r2SCAN+rVV10 run on otherwise H-covered 4H-SiC(0001) with bilayer steps, reaction C2H2(g) → C2H2* (addition to dangling bonds; one C atom bonds to each site) at an atom of a step's edge and a top atom bonded to it (bare C and bare Si), 2.62 nm² cell finished: r(C-C), bond formed, in the product geometry = 1.53 Å, length of the newly formed C-Si bond in the product = 1.86 Å
r2SCAN+rVV10 run on otherwise H-covered diamond(111), reaction C2H2(g) → C2H2* (addition to dangling bonds; one C atom bonds to the bare site) at a bare C atom, a neighbouring C bears H, 0.88 nm² cell finished: r(C-C), bond formed, in the product geometry = 1.54 Å
r2SCAN+rVV10 run on amorphous MoO3 with an OH density of 4.1 nm⁻², as a model of native Mo oxide, reaction HfCp2Me2 → HfC12H16* (in which its Hf-C bond parts; HfCp2Me2 = bis(cyclopentadienyl)dimethylhafnium), 1.46 nm² cell (remark: one patch of a glass that a learned potential made) finished: length of the new C-C bond in the product = 1.52 Å